Computed values

HfWC (space group No. 156), (11-20) surface plane, 6.2 Å thick; SevenNet-0 (machine-learned potential); surface energy 2.46 J/m²